compound & symmetry & system & theory & remark & result \\
\hline
Nb(110) with 3.3 F per nm² on its terrace & - & etch step *NbF2 + *F → NbF3(g) (the Nb is an adatom, and takes F from the terrace), 1.23 nm² cell & r2SCAN+rVV10 & not checked against measurements; the open-shell product is less sure & overall barrier including desorption (largest rise from any state to a later one) 4.56 eV \\
aqueous Ge-O scission with HCl as the etching species (GeCl(OH)2-OGeH3 cluster for GeO2) & - & 3 further explicit waters, etchant at 1 mol/L, its parts already together, associative path & PBE0-D3(BJ)/SMD//B3LYP-D4 & this method missed its lab check & G_rel of the reactant complex (RC) at 25 °C, with the infinitely separated reactants set to zero 7.3 kJ/mol; G_rel of the 1st TS (forming Ge–Cl bond, 25 °C, zero at separated reactants) 32.7 kJ/mol; G_rel of the 1st intermediate (adduct, T = 25 °C, referenced to separated reactants) 24.2 kJ/mol; ΔG(separated reactants → adduct Int2) at 25 °C 19.1 kJ/mol; ΔG(separated reactants → Ge-O cleavage TS3) at 25 °C 35.8 kJ/mol; G_rel of the product complex (25 °C, reference: infinitely separated reactants) 12.4 kJ/mol \\
Mn-decorated Σ11 (113)[1-10] STGB of FCC Ir & - & substituting for Ir, 8.16 solute atoms per nm² & LDA & - & magnetic moment of the Mn solute 2.28 Bohr magnetons \\
ZnInGaO4 & R3m & F on O's site, ordered model, (1 Ga + 3 Zn)-coordinated O site, charge +1, no free-carrier scattering, 1e20 defects/cm³, averaged over directions & r2SCAN + T-matrix and Boltzmann transport & this method missed its lab check on dopants that give free carriers; the defect's scattering is probably a little low; the real, disordered material conducts heat much less well; probably a little high, from the phonon mesh & κ_L reduction at 300 K 13 %; 1/κ_defective − 1/κ_pristine at 300 K 6.1 m K/kW \\
amorphous AlF3 & - & reaction AlBr2* + F* + SiBr4(g) → AlBr3* + SiFBr3(g) at a top Al atom (originally bonded to 5 F), 1.39 nm² cell & r2SCAN+rVV10 & not checked against measurements; a state may be metastable; one site of one small amorphous model & ligand uptake energy (negative = exothermic) 0.63 eV \\
amorphous In-Ga-Zn oxide (In:Ga:Zn = 2:1:1) & - & O atom (bonded to 2 In, 1 Ga and 1 Zn at 1.80 to 2.53 Å), defect-free, quenched sample 4 & r²SCAN & such values missed their lab check; a learned potential made the glass & ¹⁷O QCC (C_Q) 4.24 MHz; EFG asymmetry parameter η 0.67 \\
decomposition of chemisorbed or physisorbed NH3 to surface-bound NH2 and H on Al/Ir-terminated IrAl(110) & - & - & harmonic transition-state theory on r2SCAN+rVV10//rev-vdW-DF2 & the same calculation in rev-vdW-DF2 missed its lab check on barriers & log10(k_f/s⁻¹) at 200 °C 1.4; log10(k_f/s⁻¹) at 300 °C 3.3; log10(k_f/s⁻¹) at 400 °C 4.7; log10 of the reverse reaction rate per site in s⁻¹ at unit coverages and 300 °C 0.7; log10 of the fraction of gas-phase collisions with the surface that lead to reaction at 300 °C -3.2 \\
gas-phase reaction GeCl3Br → GeCl3 + Br & - & - & ωB97M(2)//PBE0-D3(BJ) & - & DH_298 (bond dissociation enthalpy) 315.9 kJ/mol \\